Crystal & Case & Method & Remark & Result \\
\hline
MoI* + H* → Mo* + HI* on the silicon-terminated (110) surface of Mo₅Si₃ & - & harmonic transition-state theory on RPBE//rev-vdW-DF2 & the path's real top is probably higher; only an estimate, as no saddle converged & base-10 logarithm of the per-site forward rate constant in s⁻¹ at 200 °C and unit coverages -13.1; base-10 logarithm of the per-site forward rate constant in s⁻¹ at 300 °C and unit coverages -8.4; base-10 logarithm of the per-site forward rate constant in s⁻¹ at 400 °C and unit coverages -5.0; log10 of the reverse reaction rate per site in s⁻¹ at unit coverages and 300 °C 13.1 \\
the reaction Rh(EtCp)(chd)* → Rh(EtCp)* + chd* on Rh(111) precovered with 7.6 O per nm² & 1.57 nm² cell, chd: 1,3-cyclohexadiene & harmonic transition-state theory on rev-vdW-DF2 & this method missed its lab check on clean surfaces' barriers; the layer rearranges into a lower form than its reference; includes a transfer of charge that depends on the cell, and is probably overstated; the layer has a lower arrangement that the search missed; counts from the reactant's rearranged layer; the top may be too high, as its layer is in a higher form than the reactant's; the search may have missed a lower arrangement of the layer; DFT didn't follow the whole path; may be too fast, as any rise to the separated fragments isn't counted & log10(kf/s⁻¹) at 200 °C 2.4; log10(kf/s⁻¹) at 300 °C 4.1; log10(kf/s⁻¹) at 400 °C 5.3 \\
adsorbed SiH₂I₂ → adsorbed SiHI₂ + adsorbed H on Co/Si-terminated CoSi(100) bearing 1.3 iPr-amd ligands per nm² & 1.56 nm² cell, iPr-amd: N,N'-diisopropylacetamidinate & harmonic transition-state theory on optB88-vdW//rev-vdW-DF2 & the same calculation in rev-vdW-DF2 missed its lab check on clean surfaces' barriers & log10(kf/s⁻¹) at 200 °C 11.3; log10(kf/s⁻¹) at 300 °C 11.6; log10(kf/s⁻¹) at 400 °C 11.9; log10 of the unblocked reaction probability per gas-surface encounter at 300 °C (no blocking by the layer) 0.0 \\
transfer of the cyclo-CH₂CHCHCHCHCH ligand from the Ir adatom of Ir(cyclo-CH₂CHCHCHCHCH)* to the Ir(100) surface & - & harmonic transition-state theory on optB88-vdW//rev-vdW-DF2 & the same calculation in rev-vdW-DF2 missed its lab check on barriers; an earlier saddle may be higher & log10(kf/s⁻¹) at 200 °C 4.7; log10(kf/s⁻¹) at 300 °C 5.9; log10(kf/s⁻¹) at 400 °C 6.8; log10 of the reverse reaction rate per site in s⁻¹ at unit coverages and 300 °C 1.2 \\
the reaction Al(C2H5)3* + ZrF4* → Al(C2H5)3F* + ZrF3* on Al-terminated D023-ZrAl3(110) & - & harmonic transition-state theory on RPBE//rev-vdW-DF2 & the barrier may be too low, as DFT didn't follow the whole path & base-10 logarithm of the per-site forward rate constant in s⁻¹ at 200 °C and unit coverages 3.7; base-10 logarithm of the per-site forward rate constant in s⁻¹ at 300 °C and unit coverages 5.6; base-10 logarithm of the per-site forward rate constant in s⁻¹ at 400 °C and unit coverages 7.0; log10 of the reverse reaction rate per site in s⁻¹ at unit coverages and 300 °C 5.5 \\
CH₃C* → CH₃* + C* on Si/Ti-terminated Ti₅Si₃(0001) & - & harmonic transition-state theory on optB88-vdW//rev-vdW-DF2 & the same calculation in rev-vdW-DF2 missed its lab check on barriers; the program warned about an electronic state; the barrier may be far too high, as the top wasn't joined to the reactant; no saddle, as the path falls straight to the products & log10(kf/s⁻¹) at 200 °C 2.2; log10(kf/s⁻¹) at 300 °C 3.9; log10(kf/s⁻¹) at 400 °C 5.1 \\
reaction NiCp(NO)* → Ni(Cp)* + NO* on Ni-terminated δ-Ni2Si(100) (axes b < a < c) precovered with 3.8 Cl per nm² & surface cell area 1.05 nm² & harmonic transition-state theory on rev-vdW-DF2 & this method missed its lab check on clean surfaces' barriers; the layer rearranges into a higher form than its reference, and a lower one may exist; an adsorbate's ring lies on the surface, and has nearly left its metal; may be too fast, as any rise to the separated fragments isn't counted & log10(kf/s⁻¹) at 200 °C 7.6; log10(kf/s⁻¹) at 300 °C 8.6; log10(kf/s⁻¹) at 400 °C 9.4 \\
AlI₃* → AlI₂* + I* on Al-precovered Al/Sc-terminated Al₃Sc(111) (16.4 Al/nm²) & surface cell area 1.16 nm² & harmonic transition-state theory on rev-vdW-DF2 & this method missed its lab check on clean surfaces' barriers; the surface itself rearranges; the layer rearranges into a lower form than its reference; an adsorbed state may be short-lived; counts from the reactant's rearranged layer; may be too fast, as any rise to the separated fragments isn't counted & log10(kf/s⁻¹) at 200 °C 12.0; log10(kf/s⁻¹) at 300 °C 12.0; log10(kf/s⁻¹) at 400 °C 12.1 \\
reaction cyclo[C(CH3)(NCH3)N(CH3)SiH2]* → SiH2C(CH3)(NCH3)2* on Ni/Si-terminated NiSi(010) (axes b < a < c) & - & harmonic transition-state theory on optB88-vdW//rev-vdW-DF2 & the same calculation in rev-vdW-DF2 missed its lab check on barriers; a bond is so stretched that an adsorbate may be little more than its pieces; the barrier may be far too high, as the path may not begin at the reactant's lowest pose; only an estimate, as no saddle converged & log10(kf/s⁻¹) at 200 °C 10.0; log10(kf/s⁻¹) at 300 °C 10.6; log10(kf/s⁻¹) at 400 °C 11.0 \\
dissociation step *CHCHCCCH → *C₂H₂ + *CHCC on the (110) facet of CoSi₂ terminated by both Co and Si & - & harmonic transition-state theory on optB88-vdW//rev-vdW-DF2 & the same calculation in rev-vdW-DF2 missed its lab check on barriers; the surface itself rearranges & log10(kf/s⁻¹) at 200 °C -3.6; log10(kf/s⁻¹) at 300 °C -0.6; log10(kf/s⁻¹) at 400 °C 1.5 \\
HCOOH* → HCOO* + H* on Ru(0001) precovered with 5.9 O/nm² & surface cell area 1.02 nm² & harmonic transition-state theory on optB88-vdW//rev-vdW-DF2 & the same calculation in rev-vdW-DF2 missed its lab check on clean surfaces' barriers & log10(kf/s⁻¹) at 200 °C 8.8; log10(kf/s⁻¹) at 300 °C 9.6; log10(kf/s⁻¹) at 400 °C 10.1; log10 of the reverse reaction rate per site in s⁻¹ at unit coverages and 300 °C 5.8 \\
reaction Hf(NH3)Cp2Cl2* → Hf(NH2)Cp2Cl2* + H* on Hf/N-terminated HfN(100) & - & harmonic transition-state theory on optB88-vdW//rev-vdW-DF2 & the same calculation in rev-vdW-DF2 missed its lab check on barriers; the barrier may be far too high, as the path may not begin at the reactant's lowest pose; only an estimate, as no saddle converged & log10(kf/s⁻¹) at 200 °C 7.7; log10(kf/s⁻¹) at 300 °C 8.6; log10(kf/s⁻¹) at 400 °C 9.2 \\
the reaction SiFI3* → SiI3* + F* on Si/Ti-terminated C54-TiSi2(131) (axes a < b < c) & - & harmonic transition-state theory on optB88-vdW//rev-vdW-DF2 & the same calculation in rev-vdW-DF2 missed its lab check on barriers; an adsorbate has partly split; close to its periodic image, so may depend on the cell's size; the path may rise further; it probably has a faster way to split; only an estimate, as no saddle converged & log10(kf/s⁻¹) at 200 °C 5.1; log10(kf/s⁻¹) at 300 °C 6.3; log10(kf/s⁻¹) at 400 °C 7.2 \\
dissociation step *Al(C₂H₅)F₂ → *AlF₂ + *C₂H₅ on the (110) facet of RuAl terminated by both Al and Ru & - & harmonic transition-state theory on RPBE//rev-vdW-DF2 & - & log10(kf/s⁻¹) at 200 °C 12.9; log10(kf/s⁻¹) at 300 °C 12.9; log10(kf/s⁻¹) at 400 °C 12.9; log10 of the reverse reaction rate per site in s⁻¹ at unit coverages and 300 °C 11.1; log₁₀ of the surface reaction probability per collision from the gas phase at 300 °C -0.2 \\
reaction Ta((CH3)3CN)(HN(CH3)2)(N(CH3)2)2(NH2)* → Ta((CH3)3CN)(N(CH3)2)2(NH2)* + HN(CH3)2* on N-terminated ε-TaN(10-11) & - & harmonic transition-state theory on RPBE//rev-vdW-DF2 & the barrier may be too low, as DFT didn't follow the whole path & log10(kf/s⁻¹) at 200 °C 13.0; log10(kf/s⁻¹) at 300 °C 13.1; log10(kf/s⁻¹) at 400 °C 13.1; log10 of the reverse reaction rate per site in s⁻¹ at unit coverages and 300 °C -8.4 \\
the reaction Si3H8* + Cl* → SiH3SiH2SiH2* + HCl* on Si-terminated TaSi2(10-12) precovered with 7.9 Cl per nm² & 1.53 nm² cell & harmonic transition-state theory on optB88-vdW//rev-vdW-DF2 & the same calculation in rev-vdW-DF2 missed its lab check on clean surfaces' barriers; the surface itself rearranges; the layer rearranges into a lower form than its reference; an adsorbed state may be short-lived; it may split as it lands; the layer has a lower arrangement that the search missed; the barrier may be too high, as the path starts above the reactants' lowest state; the layer rearranges into a higher form than its reference, and a lower one may exist; may include a further rebuilding of the surface; may be too fast, as any rise to the separated fragments isn't counted & base-10 logarithm of the per-site forward rate constant in s⁻¹ at 200 °C and unit coverages -12.0; base-10 logarithm of the per-site forward rate constant in s⁻¹ at 300 °C and unit coverages -7.9; base-10 logarithm of the per-site forward rate constant in s⁻¹ at 400 °C and unit coverages -5.0 \\
the reaction Al(N(CH3)2)2I* → Al(N(CH3)2)2* + I* on Al/Cu-terminated θ-CuAl2(101) & - & harmonic transition-state theory on rev-vdW-DF2 & this method missed its lab check on barriers & log10(kf/s⁻¹) at 200 °C 7.8; log10(kf/s⁻¹) at 300 °C 8.7; log10(kf/s⁻¹) at 400 °C 9.4; log10 of the reverse reaction rate per site in s⁻¹ at unit coverages and 300 °C 9.7; log₁₀ of the surface reaction probability per collision from the gas phase at 300 °C 0.0 \\
splitting of chemisorbed CH₃CH(CH₃)CH₃ into adsorbed CH₃CH(CH₂)CH₃ and a hydrogen adatom on Al-terminated NiAl(100) & - & harmonic transition-state theory on RPBE//rev-vdW-DF2 & the reactant is unbound in this method, so this means little & log10(kf/s⁻¹) at 200 °C 0.8; log10(kf/s⁻¹) at 300 °C 2.8; log10(kf/s⁻¹) at 400 °C 4.2 \\
the reaction CoH* + H* → Co* + H2* on Co(0001) & - & harmonic transition-state theory on r2SCAN+rVV10//rev-vdW-DF2 & the same calculation in rev-vdW-DF2 missed its lab check on barriers; the saddle is only one stage's, and another may be higher; DFT didn't follow the whole path & base-10 logarithm of the per-site forward rate constant in s⁻¹ at 200 °C and unit coverages 1.6; base-10 logarithm of the per-site forward rate constant in s⁻¹ at 300 °C and unit coverages 3.8; base-10 logarithm of the per-site forward rate constant in s⁻¹ at 400 °C and unit coverages 5.3; log10 of the reverse reaction rate per site in s⁻¹ at unit coverages and 300 °C 8.6 \\
surface reaction CH₂OH_ads → CHOH_ads + H_ads on tetragonal MoSi₂(110) terminated by both Mo and Si atoms & - & harmonic transition-state theory on RPBE//rev-vdW-DF2 & - & log10(kf/s⁻¹) at 200 °C 7.5; log10(kf/s⁻¹) at 300 °C 8.6; log10(kf/s⁻¹) at 400 °C 9.4; log10 of the reverse reaction rate per site in s⁻¹ at unit coverages and 300 °C 10.0 \\
the reaction Mo((CH3)3CN)2Cl2* → Mo((CH3)3CN)2Cl* + Cl* on Mo(110) precovered with 3.4 C2H5 per nm² & 1.75 nm² cell & harmonic transition-state theory on optB88-vdW//rev-vdW-DF2 & the same calculation in rev-vdW-DF2 missed its lab check on clean surfaces' barriers; it may split as it lands; the saddle has no imaginary mode on a rigid slab; may be too fast, as any rise to the separated fragments isn't counted & log10(kf/s⁻¹) at 200 °C 11.3; log10(kf/s⁻¹) at 300 °C 11.5; log10(kf/s⁻¹) at 400 °C 11.6 \\
splitting of Al(C₂H₅)Cl₂* into AlCl₂* and C₂H₅* on the Ni₂Al₃(101̄1) surface with aluminum as the outermost layer & - & harmonic transition-state theory on RPBE//rev-vdW-DF2 & - & log10(kf/s⁻¹) at 200 °C 2.2; log10(kf/s⁻¹) at 300 °C 3.9; log10(kf/s⁻¹) at 400 °C 5.2; log10 of the reverse reaction rate per site in s⁻¹ at unit coverages and 300 °C 5.1; log₁₀ of the surface reaction probability per collision from the gas phase at 300 °C -0.4 \\
C₂H₅* → CH₃CH* + H* on Si-terminated HfSi(210) (b < c < a) & - & harmonic transition-state theory on rev-vdW-DF2 & this method missed its lab check on barriers & log10(kf/s⁻¹) at 200 °C 6.8; log10(kf/s⁻¹) at 300 °C 7.8; log10(kf/s⁻¹) at 400 °C 8.5; log10 of the reverse reaction rate per site in s⁻¹ at unit coverages and 300 °C 3.9 \\
the reaction SiCl4* → SiCl3* + Cl* on Si-terminated MnP-type RhSi(011) (axes b < a < c) precovered with 12.6 Si per nm² & 1.58 nm² cell & harmonic transition-state theory on optB88-vdW//rev-vdW-DF2 & the same calculation in rev-vdW-DF2 missed its lab check on clean surfaces' barriers; the search may have missed a lower arrangement of the layer; the saddle is mainly another motion than the bond's breaking; may be too fast, as any rise to the separated fragments isn't counted & log10(kf/s⁻¹) at 200 °C 7.2; log10(kf/s⁻¹) at 300 °C 8.1; log10(kf/s⁻¹) at 400 °C 8.7; log₁₀ of the surface reaction probability per collision from the gas phase at 300 °C -3.0 \\
CH₃CH₂CH₂* → CH₃CHCH₂* + H* step on the (001) face of Al/Cu-terminated η2-CuAl, indexed with b < c < a & - & harmonic transition-state theory on optB88-vdW//rev-vdW-DF2 & the same calculation in rev-vdW-DF2 missed its lab check on barriers & log10(kf/s⁻¹) at 200 °C 2.4; log10(kf/s⁻¹) at 300 °C 4.2; log10(kf/s⁻¹) at 400 °C 5.6; log10 of the reverse reaction rate per site in s⁻¹ at unit coverages and 300 °C 4.5 \\
surface reaction PH₂_ads → PH_ads + H_ads on single-crystal Pt(111) & - & harmonic transition-state theory on r2SCAN+rVV10//rev-vdW-DF2 & the same calculation in rev-vdW-DF2 missed its lab check on barriers & log10(kf/s⁻¹) at 200 °C 11.9; log10(kf/s⁻¹) at 300 °C 12.0; log10(kf/s⁻¹) at 400 °C 12.2; log10 of the reverse reaction rate per site in s⁻¹ at unit coverages and 300 °C 3.7 \\
the reaction Pt(CH2CHCH2)2* + H* → Pt(CH2CHCH2)* + CH3CHCH2* on Si-terminated PtSi(011) (axes b < a < c) precovered with 2.5 H per nm² & 1.58 nm² cell & harmonic transition-state theory on r2SCAN+rVV10//rev-vdW-DF2 & the same calculation in rev-vdW-DF2 missed its lab check on clean surfaces' barriers; the barrier may be too low, as DFT didn't follow the whole path; DFT didn't follow the whole path; may be too fast, as any rise to the separated fragments isn't counted & base-10 logarithm of the per-site forward rate constant in s⁻¹ at 200 °C and unit coverages -6.9; base-10 logarithm of the per-site forward rate constant in s⁻¹ at 300 °C and unit coverages -3.4; base-10 logarithm of the per-site forward rate constant in s⁻¹ at 400 °C and unit coverages -0.9 \\
dissociation of adsorbed WBr into adsorbed W and Br on the Si-terminated (112) surface of tetragonal WSi₂ precovered with 14.5 Si per nm² & surface cell area 1.24 nm² & harmonic transition-state theory on RPBE//rev-vdW-DF2 & the surface itself rearranges; the layer rearranges into a lower form than its reference; the barrier may be too high, as the path starts above the reactants' lowest state; the search may have missed a lower arrangement of the layer & log10(kf/s⁻¹) at 200 °C 4.3; log10(kf/s⁻¹) at 300 °C 5.7; log10(kf/s⁻¹) at 400 °C 6.7 \\